Within HSE06, H-lanthanum borate in No. 11 (-1% [001] uniaxial strain) is found to have a calculated E_g^dir of 6.541 eV.